With DD-PBE0 on HSE06 geometries, we obtain for the tungsten–vacancy complex (W_Hf–v_O) in HZO [#7] (polar orthorhombic phase, Hf and Zr in alternate (001) planes, charge +1, spin 1/2, on the O site with 2 Hf and 2 Zr at a mean 2.19 Å, about C1 symmetry, nucleus: Zr with 7 O at 2.02 to 2.27 Å, 3.44 Å from the atom with the most spin) (remark: not checked against measurements; the sign means little, as η is near 1) a ⁹¹Zr nuclear quadrupole coupling constant (NQCC) of -20.0 MHz.